Simulation summary

With BEEF-vdW, we obtain for Rh2 Ta1 V5 (space group P-4m2, #115) (+2% biaxial strain in the (001) plane) an energy relative to the unstrained structure of 14.98 meV per atom and a mean in-plane stress (negative in compression) of 8.337 GPa.

With PET-OMat-S (machine-learned potential), we obtain for Al8 As1 N2 P4 Sb1 (space group Fmm2, #42) (+4.5% uniaxial strain along [001], other dimensions held) an energy relative to the unstrained structure of 13.09 meV per atom and a uniaxial tensile stress (negative in compression) of 4.795 GPa.

Calculations on Cd2 S1 Se1 (space group R-3m, #166) (+1.5% shear strain between [1-100] and [11-20]) with SOGGA yield an energy relative to the unstrained structure of 0.429 meV per atom and a shearing stress of 0.451 GPa.

With GGA-PBEsol, we obtain for SrZnBiF (space group P4/nmm) (+0.5% biaxial strain in the (001) plane) an energy relative to the unstrained structure of 0.282 meV per atom and a mean in-plane stress (negative in compression) of 0.408 GPa.

With r²SCAN, we obtain for Au1 La1 Pb1 (space group P63mc, #186) (+2.25% shear strain between [1-100] and [0001]) an energy relative to the unstrained structure of 1.793 meV per atom and a shearing stress of 0.933 GPa.

Calculations on Cd5 S2 Te4 Zn1 (space group Cm, #8) (+3% biaxial strain in the (001) plane) with r²SCAN (remark: doubtful: two programs disagree under PBEsol) yield an energy relative to the unstrained structure of 12.93 meV per atom.

Calculations on TlSe-type InGaSe2 (+0.8% uniaxial strain along [110]) with DFT-LDA yield an energy relative to the unstrained structure of 0.211 meV per atom and a uniaxial tensile stress (negative in compression) of 0.347 GPa.

With GFN1-xTB (tight binding), we obtain for Al3 Ga1 P4 (space group Pmm2, #25) (+1.5% biaxial strain in the (100) plane, other dimensions held) an energy relative to the unstrained structure of 4.571 meV per atom and a mean in-plane stress (negative in compression) of 2.254 GPa.